DFT results

Q: What does HISS give for an O vacancy occupied by two H in amorphous InGaZnO₄ (Fermi level at the conduction band minimum, against ½O2 and ½H2) (remark: a learned potential made the glass; not checked against measurements; some of its traps are shallow in r2SCAN, and may ionise in a larger cell)?
A: The formation energy spread (1σ) over sites at charge 0 is 0.51 eV.